First-principles data

Calculations on Y2MoO6 in C2/c with r2SCAN+U with the gap of HSE06, with independent particles yield an imaginary refractive index k of the film at 193 nm of 0.67 and a n_film(193 nm) of 2.26.
Calculations on CuZr4O2 in Cmcm with r2SCAN, for the best-conducting or the mean polarisation (remark: above a zero of ε1 at 1.66 eV that is too damped to count) yield a lowest plasmon energy for the most conductive or the average polarisation of 14.84 eV.